DFT results

Formula  Space group  Method  Remark  Result
triclinic Cd2SnPbP3Sb  P1, no. 1  r2SCAN  -  density 5.590 g/cm³; mean distance to the nearest neighbour 2.591 Å; lattice constant a 6.098 Å; lattice constant b 6.159 Å; lattice constant c 7.418 Å; mean distance from Sn to its 4 nearest neighbours 2.604 Å
orthorhombic CsRbAu2O2  Immm, no. 71  HSE06  -  density 6.795 g/cm³; mean distance to the nearest neighbour 2.340 Å; lattice constant a 6.091 Å; lattice constant b 10.03 Å; lattice constant c 10.31 Å; mean distance from Rb to its 4 nearest neighbours 2.984 Å
orthorhombic Ca4MgTe5  Immm, no. 71  r2SCAN  -  density 4.354 g/cm³; mean distance to the nearest neighbour 3.115 Å; lattice constant a 4.444 Å; lattice constant b 6.337 Å; lattice constant c 22.28 Å; mean distance from Te to its 6 nearest neighbours 3.155 Å
tetragonal Mn2Cu2N  P4/mmm, no. 123  r2SCAN  -  density 6.981 g/cm³; mean distance to the nearest neighbour 2.113 Å; mean distance from Cu to its 2 nearest neighbours 1.960 Å; mean distance from Mn to its 2 nearest neighbours 2.351 Å
orthorhombic Ag7PdAl  Imm2, no. 44  r2SCAN  -  density 9.799 g/cm³; mean distance to the nearest neighbour 2.756 Å; lattice constant a 4.152 Å; lattice constant b 8.561 Å; lattice constant c 8.472 Å; mean distance from Pd to its 12 nearest neighbours 2.864 Å
TaWNb2Si4P4  I4mm  r2SCAN  -  density 7.306 g/cm³; mean distance to the nearest neighbour 2.541 Å; lattice constant a 4.833 Å; lattice constant c 15.31 Å; mean distance from Ta to its 9 nearest neighbours 2.624 Å; mean distance from W to its 9 nearest neighbours 2.614 Å
monoclinic Li2AgAsSeS3  Cm, no. 8  PBEsol  -  density 3.672 g/cm³; mean distance to the nearest neighbour 2.300 Å; lattice constant a 7.997 Å; lattice constant b 7.900 Å; lattice constant c 6.632 Å; β of the conventional cell 126.6 °
monoclinic InAl2N3  Cm, no. 8  PBEsol  -  density 4.844 g/cm³; mean distance to the nearest neighbour 1.928 Å; lattice constant a 12.00 Å; lattice constant b 3.235 Å; lattice constant c 7.716 Å; β of the conventional cell 105.2 °
monoclinic Y2Ag2ZrTiS8  C2/m, no. 12  HSE06  -  density 4.089 g/cm³; mean distance to the nearest neighbour 2.517 Å; lattice constant a 13.15 Å; lattice constant b 7.865 Å; lattice constant c 7.460 Å; β of the conventional cell 123.9 °
monoclinic KZrO3  C2/m, no. 12  HSE06  -  density 4.097 g/cm³; mean distance to the nearest neighbour 2.030 Å; lattice constant b 4.132 Å; lattice constant c 7.224 Å; β of the conventional cell 119.6 °; mean distance from Zr to its 6 nearest neighbours 2.112 Å
monoclinic RbCdInI4Br2  C2, no. 5  r2SCAN  -  density 4.250 g/cm³; mean distance to the nearest neighbour 2.901 Å; lattice constant a 7.284 Å; lattice constant b 13.14 Å; lattice constant c 8.025 Å; β of the conventional cell 94.31 °
orthorhombic Ba2Mg2AsPO  Cmcm, no. 63  HSE06  -  density 4.600 g/cm³; mean distance to the nearest neighbour 2.535 Å; lattice constant a 6.187 Å; lattice constant b 16.79 Å; lattice constant c 6.187 Å; mean distance from As to its 8 nearest neighbours 3.048 Å
tetragonal CuAg2InTiSe4  P-42m, no. 111  HSE06  -  density 5.106 g/cm³; mean distance to the nearest neighbour 2.549 Å; lattice constant a 6.424 Å; lattice constant c 5.972 Å; mean distance from Ag to its 4 nearest neighbours 2.710 Å; mean distance from Cu to its 4 nearest neighbours 2.471 Å
orthorhombic Fe5CoPd3Pt  Pmm2, no. 25  r2SCAN  -  density 10.59 g/cm³; mean distance to the nearest neighbour 2.586 Å; lattice constant a 2.735 Å; lattice constant b 3.577 Å; lattice constant c 13.66 Å; mean distance from Pt to its 12 nearest neighbours 2.691 Å
orthorhombic AlGa3Sb2As2  Amm2, no. 38  HSE06  -  density 4.788 g/cm³; mean distance to the nearest neighbour 2.516 Å; lattice constant a 4.184 Å; lattice constant b 10.01 Å; lattice constant c 10.42 Å; mean distance from Al to its 4 nearest neighbours 2.551 Å
orthorhombic Mn2ReCdGe2  Cccm, no. 66  r2SCAN  -  density 8.605 g/cm³; mean distance to the nearest neighbour 2.584 Å; lattice constant a 5.585 Å; lattice constant b 9.700 Å; lattice constant c 7.891 Å; mean distance from Mn to its 10 nearest neighbours 2.701 Å
monoclinic Na2Sb2Se3S  Pm, no. 6  HSE06  -  density 4.608 g/cm³; mean distance to the nearest neighbour 2.768 Å; lattice constant a 7.106 Å; lattice constant b 4.066 Å; lattice constant c 7.353 Å; β of the conventional cell 108.7 °
tetragonal Nb8Co  I4/mmm, no. 139  r2SCAN  -  density 8.651 g/cm³; mean distance to the nearest neighbour 2.765 Å; lattice constant a 9.675 Å; lattice constant c 3.290 Å; mean distance from Nb to its 14 nearest neighbours 3.005 Å
orthorhombic HHgOF  Pmn2_1, no. 31  r2SCAN  -  density 7.853 g/cm³; mean distance to the nearest neighbour 1.485 Å; lattice constant a 3.632 Å; lattice constant b 5.681 Å; lattice constant c 4.849 Å; mean distance from Hg to its 6 nearest neighbours 2.371 Å
Rb3K3Cd6AsP5  P31m  HSE06  -  density 3.971 g/cm³; mean distance to the nearest neighbour 2.912 Å; lattice constant a 7.684 Å; lattice constant c 10.45 Å; mean distance from P to its 3 nearest neighbours 2.549 Å; mean distance from As to its 3 nearest neighbours 2.622 Å
Zn3CdAs4O14  P1  r2SCAN  -  density 5.076 g/cm³; mean distance to the nearest neighbour 1.755 Å; lattice constant a 4.800 Å; lattice constant b 5.536 Å; lattice constant c 10.86 Å; mean distance from Zn to its 5 nearest neighbours 2.089 Å
Sc3TiCo16Au4  P-43m  r2SCAN  doubtful  density 10.05 g/cm³; mean distance to the nearest neighbour 2.522 Å; lattice constant a 6.811 Å; mean distance from Ti to its 16 nearest neighbours 2.821 Å; mean distance from Sc to its 16 nearest neighbours 2.866 Å
trigonal ZrMo2Se6  P-31c, no. 163  rev-vdW-DF2  -  density 6.524 g/cm³; mean distance to the nearest neighbour 2.587 Å; lattice constant a 5.955 Å; lattice constant c 12.55 Å; mean distance from Mo to its 6 nearest neighbours 2.581 Å
tetragonal Ta3NbMn2Ru6  I4mm, no. 107  PBEsol  -  density 12.64 g/cm³; mean distance to the nearest neighbour 2.657 Å; lattice constant a 4.430 Å; lattice constant c 18.09 Å; mean distance from Ta to its 14 nearest neighbours 2.872 Å; mean distance from Nb to its 14 nearest neighbours 2.873 Å